Simulation summary

## HfVS4, sheet
DFT (LDA) results
density of states within about 0.2 eV of the Fermi level: 0.554 states/eV per atom
spin polarisation near the Fermi level: 53.25 %
largest spin moment on one atom: 0.772 μB

## BeCd2 [Amm2]
TPSS results
density of states within about 0.2 eV of the Fermi level: 0.262 states/eV per atom

## Ba2VNbO6 [P4/mmm], -1.5% uniaxial strain along [001]
MS2 results
density of states within about 0.2 eV of the Fermi level: 0.238 states/eV per atom
spin polarisation near the Fermi level: 84.22 %

## ReSTe, sheet
PBEsol+SOC results
density of states within about 0.2 eV of the Fermi level: 0.757 states/eV per atom

## Cs2CuBiBr6 [P4/mmm]
DFT (LDA) results
remark: doubtful
density of states within about 0.2 eV of the Fermi level: 0.172 states/eV per atom

## LaPt2GeSn [Pmm2]
DFT (LDA) results
density of states within about 0.2 eV of the Fermi level: 0.554 states/eV per atom

## SiC [Cm]
DFT-r2SCAN results
density of states within about 0.2 eV of the Fermi level: 0.096 states/eV per atom

## HfWN2 [P-6m2]
DFT-r2SCAN results
density of states within about 0.2 eV of the Fermi level: 0.116 states/eV per atom
shear modulus (Hill average): 208.9 GPa
Young's modulus (Hill average): 513.3 GPa
elastic constant C11: 603.7 GPa
elastic constant C12: 184.1 GPa
elastic constant C13: 155.6 GPa

## CoCuSn8 [C222]
vdW-DF-cx results
density of states within about 0.2 eV of the Fermi level: 0.512 states/eV per atom

## CuO [P42/mmc], (001)-plane biaxial strain: +1.5%
DFT-r2SCAN results
density of states within about 0.2 eV of the Fermi level: 0.542 states/eV per atom
mean Fermi velocity: 3.034 10⁵ m/s

## bcc Mo
DFT-PBEsol results
density of states within about 0.2 eV of the Fermi level: 0.630 states/eV per atom
mean Fermi velocity: 7.748 10⁵ m/s

## Pt3S2Se4 [C2/m]
DFT (LDA) results
density of states within about 0.2 eV of the Fermi level: 0.170 states/eV per atom